{"compound": "TiWMoAl", "space_group": "F-43m, cubic", "system": "neutral W monovacancy (V_W), 32-atom cell, μ_i = μ_i(pure element)", "method": "PET-OMat-S (machine-learned potential)", "formation energy [eV]": 1.78}
{"compound": "CuH3NCl", "space_group": "I2_13, cubic", "system": "neutral Cu monovacancy (V_Cu), 48-atom cell, μ_i = μ_i(pure element)", "method": "PET-OMat-S (machine-learned potential)", "formation energy [eV]": 1.03}